Computed values

DFT-PBEsol run on AlInGa4As6 (aluminum indium gallium arsenide) [Cm] finished: directional harmonic mean hole mass ⟨1/m_h*⟩⁻¹ = 0.081 m₀, G_VRH = 38.94 GPa, VRH-averaged elastic modulus E = 97.88 GPa, Γ-point frequency of the computational cell's topmost phonon branch = 348.2 1/cm, ΔE_mix vs. Imm2 InGa2As3 and Imm2 AlGa2As3 = 2.541 meV atom⁻¹
DFT-PBE run on ordered CdS0.2Se0.8 [R3m] finished: directional harmonic mean hole mass ⟨1/m_h*⟩⁻¹ = 0.168 m₀, G_VRH = 15.24 GPa, VRH-averaged elastic modulus E = 41.23 GPa, elastic stiffness c11 = 71.66 GPa, elastic stiffness c12 = 36.08 GPa
GLLB-SC run on ordered SnS0.5Se0.5 [P21/m], two-dimensional crystal, layer count 2 finished: directional harmonic mean hole mass ⟨1/m_h*⟩⁻¹ = 0.325 m₀
rev-vdW-DF2 run on Tl2O [R-3m] (remark: doubtful) finished: directional harmonic mean hole mass ⟨1/m_h*⟩⁻¹ = 0.460 m₀
DFT (r2SCAN) run on TaNbO5 (tantalum niobium oxide) [P-1] finished: directional harmonic mean hole mass ⟨1/m_h*⟩⁻¹ = 3.923 m₀
RPBE run on Ca2WMoO8 [I-4] (remark: doubtful) finished: directional harmonic mean hole mass ⟨1/m_h*⟩⁻¹ = 2.312 m₀
DFT (LDA) run on MgSn3O4 (magnesium tin oxide) [Pmm2] finished: directional harmonic mean hole mass ⟨1/m_h*⟩⁻¹ = 0.633 m₀
DFT (LDA) run on ScGaO3 (scandium gallium oxide) [R32] (remark: doubtful) finished: directional harmonic mean hole mass ⟨1/m_h*⟩⁻¹ = 1.374 m₀
r2SCAN+D3(BJ) run on β-PbO [Pbcm], two-dimensional crystal, 1-layer slab finished: directional harmonic mean hole mass ⟨1/m_h*⟩⁻¹ = 1.487 m₀
LAK run on In3Al3P3Sb2As [P31m] finished: directional harmonic mean hole mass ⟨1/m_h*⟩⁻¹ = 0.219 m₀
DFT-PBEsol run on CaMg3CdO5 (calcium magnesium cadmium oxide) [Imm2] (remark: doubtful) finished: directional harmonic mean hole mass ⟨1/m_h*⟩⁻¹ = 1.918 m₀
DFT-PBEsol run on HfSnGeSiO8 [C2] (remark: doubtful) finished: directional harmonic mean hole mass ⟨1/m_h*⟩⁻¹ = 1.303 m₀
rSCAN run on Al2Ga2As3Sb [Pmm2] (remark: doubtful) finished: directional harmonic mean hole mass ⟨1/m_h*⟩⁻¹ = 0.177 m₀
DFT (LDA) run on orthorhombic GeS [Pnma], two-dimensional crystal, layer count 4 (remark: doubtful) finished: directional harmonic mean hole mass ⟨1/m_h*⟩⁻¹ = 2.616 m₀
DFT-PBEsol run on Ba2CaHf2ZrO9 [Amm2] (remark: doubtful) finished: directional harmonic mean hole mass ⟨1/m_h*⟩⁻¹ = 1.267 m₀
DFT-PBEsol run on LaLu2YO6 [Pm] (remark: doubtful) finished: directional harmonic mean hole mass ⟨1/m_h*⟩⁻¹ = 1.075 m₀
DFT-PBEsol run on Cs3P2Br4Cl5 [P1] finished: directional harmonic mean hole mass ⟨1/m_h*⟩⁻¹ = 0.981 m₀, ΔE_mix vs. P-3m1 Cs3P2Cl9 and P-3m1 Cs3P2Br9 = 4.562 meV atom⁻¹
DFT (LDA) run on PbZnO2 [P4mm], sheet, 2 layers finished: directional harmonic mean hole mass ⟨1/m_h*⟩⁻¹ = 0.543 m₀
AM05 run on CsH2AsO4 [P21/m] (remark: doubtful) finished: directional harmonic mean hole mass ⟨1/m_h*⟩⁻¹ = 5.526 m₀
r2SCAN+D3(BJ) run on ordered SnSe0.25S1.75 [P3m1] finished: directional harmonic mean hole mass ⟨1/m_h*⟩⁻¹ = 1.484 m₀, Γ-point frequency of the computational cell's topmost phonon branch = 338.0 1/cm, ΔE_mix vs. P-3m1 SnS2 and P-3m1 SnSe2 = 3.272 meV atom⁻¹
DFT-PBE run on GeSb2Se4 [R3m] (remark: doubtful: the gap is so narrow that the bands may be inverted) finished: directional harmonic mean hole mass ⟨1/m_h*⟩⁻¹ = 0.139 m₀
DFT-PBE run on Be2Zn3CdTe6 (beryllium zinc cadmium telluride) [P1] finished: directional harmonic mean hole mass ⟨1/m_h*⟩⁻¹ = 0.248 m₀
DFT (r2SCAN) run on Na2GeS3 [Cmc21] finished: directional harmonic mean hole mass ⟨1/m_h*⟩⁻¹ = 1.361 m₀
DFT (LDA) run on V2MoO8 (vanadium molybdenum oxide) [P2] finished: directional harmonic mean hole mass ⟨1/m_h*⟩⁻¹ = 1.849 m₀